Computed values

Rh2CrSi (I4/mmm, #139) by r²SCAN => optical absorption per unit volume of a small spherical particle in water between 400 and 700 nm 8.8 μm²/μm³, optical absorption per unit volume of a small spherical particle in water between 700 and 1350 nm 2.0 μm²/μm³
La2Ru (Pnma) by r²SCAN => ε2^inter(3 eV) 17, ε2^inter(5 eV) 5.6
SnGeAs2 (Ima2, #46) by r²SCAN => electronic density of states N(EF) with SO coupling 0.30 per eV per atom
Sc2Pd3Au4 (C2/m) by r²SCAN => Sc 3d PDOS per atom integrated over occupied states 1.8, scandium 3d band centre (filled states only, Fermi level at zero) -2.82 eV, Pd 4d PDOS per atom integrated over occupied states 9.4, palladium 4d band centre (filled states only, Fermi level at zero) -2.78 eV, Au 5d PDOS per atom integrated over occupied states 9.7, gold 5d band centre (filled states only, Fermi level at zero) -4.78 eV